Calculated properties

formula; symmetry; system; theory; substitutional energy [eV]
cubic La2O3; Ia-3; W substituting for La (site 1 of 2), 1 in 16; r²SCAN+rVV10; 7.03
AgNO3; P21212; Na substituting for Ag, 1 in 8; PBEsol; -3.56